Calculated properties

## Mn5Fe7Co2Ge2 (space group Pm)
GGA-PBEsol results
cell volume per atom: 11.3 Å³ per atom

## VWMoPd (space group I4mm)
HSE results
cell volume per atom: 14.8 Å³ per atom

## D019 Mn3Ge
HSE results
cell volume per atom: 16.5 Å³ per atom

## ordered ZrTa0.5Nb0.5Se2Te2 (space group C2/m)
rVV10 results
cell volume per atom: 26.9 Å³ per atom